Calculations on gaseous Cr(C6H6) (name: (benzene)chromium) with r²SCAN-D4//ωB97X-D3(BJ) (remark: not checked against measurements) yield a vertical ionization potential of 5.83 eV, an ionization energy (adiabatic) of 5.57 eV, an E(neutral) − E(anion) with both at the neutral equilibrium geometry of -0.06 eV, an adiabatic EA with the anion optimized to a complex of weakly interacting fragments of 0.18 eV and an anion VDE (anion is a weakly bound complex of fragments) of 0.42 eV.
With RPBE, we obtain for a Ga_Au-V_Au pair in Au (gold) (in the lowest form on its migration path) (remark: a rival form or path lies close; the same calculation in PBEsol missed its lab check) a lowest eigenvalue of the elastic dipole tensor (positive for lattice expansion) of -6.6 eV, an intermediate eigenvalue of the elastic dipole tensor (positive for lattice expansion) of -6.3 eV and a P1 (elastic dipole principal values ordered P1 ≥ P2 ≥ P3, positive for dilatation of the crystal) of -6.3 eV.
Calculations on the recoil ejection of Cu from the surface of Cu(100), with half a layer of Cl in fourfold hollows (c(2×2)) (kick along the outward normal to the Cu atom, which has 8 Cu-Cu and 2 Cu-Cl bonds to the surface and lies 1.66 Å below the highest atom, 1.01 nm² cell at 0 K, one trajectory after a recoil of 6.634 eV, the departing fragment being the kicked atoms with any ligands that hung on them, less any that have broken away) with r²SCAN molecular dynamics yield a restoring force on the departing fragment at 13.2 fs of 2.26 eV/Å, a restoring force on the departing fragment at 24.2 fs of 2.37 eV/Å, a restoring force on the departing fragment at 38.9 fs of 0.60 eV/Å, a restoring force on the departing fragment at 51.82 fs of 0.67 eV/Å, a restoring force on the departing fragment at 68.02 fs of 1.09 eV/Å and a restoring force on the departing fragment at 85.64 fs of 1.45 eV/Å.
With HSE06 ΔSCF on r²SCAN geometries, we obtain for an In atom (neighbours O at 2.11, 2.12, 2.13 and 2.25 Å; H at 1.82 Å; nearest metal Zn at 3.19 Å; 1.82 Å from the defect) at an O vacancy holding one H (charge +1; as H on metal; the missing O was bonded to 4 In; nearest metals In at 1.9 Å, In at 2.4 Å, In at 2.4 Å, In at 2.8 Å and Zn at 3.5 Å) in non-crystalline In-Zn oxide of metal composition In:Zn = 2:1 (remark: not checked against measurements; a learned potential made the glass; without the cell's charged background, about 0.2 eV higher per unit of positive charge) an In 3d core-level binding energy shift relative to the In average in the defect-free film of -0.06 eV.
Calculations on a 5-atom aluminum nucleus on the clean TaC(100) surface (lowest form found, unreacted with the surface) with DFT (PBEsol) (remark: the same calculation in r2SCAN+rVV10 missed its lab check; a larger cell may hold a lower, longer shape) yield a per-atom dissociation energy of the supported cluster into isolated adatoms of 0.32 eV, an energy cost of splitting off one atom as an isolated adatom of 0.22 eV, an energy per atom relative to the bulk metal of 0.11 eV, an E_bind per atom, free-atom reference (positive = stable) of 3.70 eV and a binding energy relative to separate adsorbed clusters of 3 and 2 atoms (positive if bound) of 0.23 eV.
Calculations on the Mo_Ga defect in tetragonal ordered Ga0.5Al0.5Sb (space group P-4m2) (an ordered alloy) with r²SCAN+rVV10 with HSE06 band edges yield a zero-phonon line (ZPL) for hole capture at q = 0 of 0.65 eV, a reorganization energy for hole capture by the q = 0 defect of 0.14 eV, a ⟨ħω⟩ (h⁺ capture, initial q = 0) of 18 meV, a lower bound on the electron–phonon coupling strength (Huang–Rhys S) for hole capture at defect charge 0 of 8.2, a classical NMP hole-capture barrier (initial charge state 0) of 0.44 eV and an emission bandwidth at 300 K for hole capture by a center of charge 0 of 0.21 eV.
Calculations on an O atom (bonded to C, and to Pt of the surface; accepting an H bond from O) of intact adsorbed acetylacetone (enol) on pristine platinum (111) substrate (coverage 0.94 per nm²) with r²SCAN ΔSCF on r²SCAN+rVV10 geometries (remark: not checked against measurements) yield a core-level O 1s binding-energy shift (relative to O bonded to C in gaseous Hacac, after adding the adsorbate-free surface's work function) of -1.20 eV, an initial-state part of the O 1s shift (relative to O bonded to C in gaseous Hacac, after adding the adsorbate-free surface's work function) of 2.00 eV and a final-state (screening) part of the O 1s shift (relative to O bonded to C in gaseous Hacac, after adding the adsorbate-free surface's work function) of -3.20 eV.
With PBEsol (partly with r²SCAN force constants) + T-matrix and Boltzmann transport, we obtain for Co on Al's site in wurtzite AlN (space group P63mc) (charge +2, no free-carrier scattering, 1e20 defects/cm³) (remark: the same calculation in r2SCAN missed its lab check on dopants that give free carriers; from a small supercell, whose images affect the defect strongly) an avg. phonon-defect scattering rate (ΔM only, f = 2 THz) of 0.21 ns⁻¹, an avg. phonon-defect scattering rate (ΔM only, f = 3 THz) of 1.3 ns⁻¹, an avg. phonon-defect scattering rate (ΔM only, f = 4 THz) of 6.1 ns⁻¹, an avg. phonon-defect scattering rate (ΔM only, f = 6 THz) of 88 ns⁻¹, an avg. phonon-defect scattering rate (ΔM only, f = 8 THz) of 50 ns⁻¹ and an avg. phonon-defect scattering rate (ΔM only, f = 12 THz) of 40 ns⁻¹.
Calculations on polar Pca2₁ orthorhombic Hf0.5Zr0.5O2 ((101) film at +2% biaxial strain, one quasi-random Hf16Zr16O64 cell, uniform polarization reversal with the polar and spacer layers swapping roles) with DFT-LDA (remark: not checked against measurements) yield a ½ΔP on switching, c-axis component of 51.4 μC/cm².
Calculations on a Zn atom (with a share of the trapped electrons; neighbours O at 1.95, 2.01 and 2.07 Å; nearest metal Zn at 2.53 Å; 1.65 Å from the defect) at an O vacancy (charge 0; the missing O was bonded to 1 In and 3 Zn; nearest metals Zn at 1.5 Å, Zn at 1.7 Å, Zn at 1.8 Å, In at 2.8 Å and In at 2.9 Å) in non-crystalline In-Zn oxide of metal composition In:Zn = 1:2 with LAK ΔSCF on r²SCAN geometries (remark: not checked against measurements; a learned potential made the glass) yield a Zn 2p core-level binding energy shift relative to the Zn average in the defect-free film of 0.07 eV.
Calculations on Ru(acac)2(CO)2* ⟶ Ru(acac)2(CO)* + CO* over Ru(0001) at a precoverage of 13.2 Al nm⁻² (1.59 nm² cell, acac: acetylacetonate) with optB88-vdW//rev-vdW-DF2 (remark: the same calculation in rev-vdW-DF2 missed its lab check on clean surfaces' barriers; the surface itself rearranges; the barrier may be far too high, as the path may not begin at the reactant's lowest pose; the search may have missed a lower arrangement of the layer) yield an ETS − EIS, with the adsorbed reactant as initial state of 1.50 eV.
Calculations on an O atom (bonded to 1 H at 0.97 Å and 2 Hf at 2.13 to 2.23 Å; bonded to the added H; 2.2 Å into the amorphous HfO2 from the interface) at interstitial H (charge +1; 1.3 Å into the amorphous HfO2 from the interface) in a stack of amorphous SiO2 with an amorphous HfO2 overlayer with HSE06 ΔSCF (remark: atoms' shifts narrowly missed their lab check; one small model of the interface; includes a wider rearrangement of the stack) yield a defect-induced shift in the O 1s binding energy of the same atom of 2.15 eV.